Relaxed structures from a DFT study of the reaction Ni(CH2CHCH2)2* → Ni(CH2CHCH2)* + CH2CHCH2* on Ni-terminated δ-Ni2Si(100) (axes b < a < c) precovered with 2.9 CH2CHCH2 per nm²

They can include metastable forms and reference structures, such as a clean host or a free molecule. Learned potentials proposed many of the starting structures, and made any amorphous part.

A slab (C9H15Ni48Si24), relaxed in rev-vdW-DF2 with the first 32 atoms held:
96
Lattice="10.2355 0 0 -0.551 10.2207 0 0 0 25" pbc="T T F"
Ni 0.311 1.679 6
Ni 7.85 4.234 6
Ni 5.154 6.789 6
Ni 2.457 9.344 6
Ni 4.737 0.949 6.646
Ni 2.041 3.504 6.646
Ni 9.58 6.059 6.646
Ni 6.883 8.614 6.646
Si 9.008 0.055 6.872
Si 6.311 2.61 6.872
Si 3.615 5.165 6.872
Si 0.918 7.72 6.872
Si 2.542 1.332 7.232
Si -0.155 3.887 7.232
Si 7.384 6.443 7.232
Si 4.687 8.998 7.232
Ni 8.507 2.226 7.459
Ni 5.81 4.782 7.459
Ni 3.114 7.337 7.459
Ni 0.417 9.892 7.459
Ni 6.777 0.401 8.104
Ni 4.081 2.956 8.104
Ni 1.384 5.511 8.104
Ni 8.923 8.067 8.104
Ni 0.762 2.154 8.508
Ni 8.3 4.709 8.508
Ni 5.604 7.264 8.508
Ni 2.907 9.819 8.508
Ni 9.268 0.329 9.154
Ni 6.571 2.884 9.154
Ni 3.874 5.439 9.154
Ni 1.178 7.994 9.154
Si 4.991 1.216 9.319
Si 2.296 3.776 9.336
Si 9.838 6.324 9.325
Si 7.132 8.883 9.309
Si 6.063 5.038 9.741
Si 0.663 10.158 9.734
Si 8.754 2.483 9.758
Si 3.346 7.58 9.797
Ni 2.795 1.599 9.925
Ni 7.634 6.71 9.912
Ni 4.907 9.232 9.938
Ni 0.087 4.136 9.957
Ni 7.173 0.817 10.474
Ni 4.524 3.473 10.621
Ni 1.803 5.945 10.57
Ni 9.4 8.542 10.614
Ni 7.867 4.303 11.045
Ni 0.384 1.68 11.05
Ni 5.222 6.745 11.074
Ni 2.412 9.413 11.069
Ni 6.872 8.58 11.54
Ni 4.696 0.936 11.551
Ni 2.02 3.513 11.582
Ni 9.585 6.034 11.562
Si 8.97 0.004 12.02
Si 6.258 2.564 12.005
Ni 8.461 2.178 12.095
Si 3.575 5.132 12.117
Si 0.888 7.691 12.06
Si 7.409 6.428 12.233
Ni 3.131 7.356 12.209
Si 2.523 1.362 12.261
Si -0.174 3.836 12.331
Si 4.687 8.999 12.272
Ni 5.831 4.755 12.534
Ni 0.392 9.889 12.55
Ni 6.769 0.395 12.804
Ni 4.088 2.935 13.005
Ni 1.407 5.598 12.971
Ni 8.886 8.069 12.997
C 9.976 3.704 14.296
C 6.069 4.433 14.52
H 0.442 2.91 14.592
C 0.097 9.903 14.557
H 8.968 3.482 14.671
H 6.896 3.728 14.668
C 0.221 5.068 14.651
H 9.688 5.84 14.722
H -0.009 0.537 14.764
C 4.746 3.93 14.815
C 9.768 8.597 14.844
H 6.277 5.434 14.919
H 1.121 10.046 14.925
C 4.353 2.585 14.984
H 4.01 4.708 15.026
C 1.533 5.353 15.013
C 8.4 8.283 14.969
H 7.658 9.082 15.045
H 5.11 1.804 15.098
H 0.259 7.81 15.07
H 2.198 4.517 15.23
H 8.112 7.335 15.43
H 3.393 2.379 15.466
H 1.803 6.314 15.458
